| Crystal | Space group | Functional | Result |
|---|---|---|---|
| ordered Mg0.2Zn0.8O | Imm2 | MACE-MPA-0 (machine-learned potential) | modulus of rigidity (Hill average) 42.64 GPa; Young's modulus (Voigt–Reuss–Hill average) 115.0 GPa; Poisson's ratio (Hill) 0.349; longitudinal sound velocity vl (polycrystalline) 6.119 km s⁻¹; polycrystalline transverse sound velocity 2.947 km s⁻¹; θD from elastic constants 426.4 K |
| BaSrSnTiO6 | F-43m | RPBE | average volume per atom 14 Å³/atom |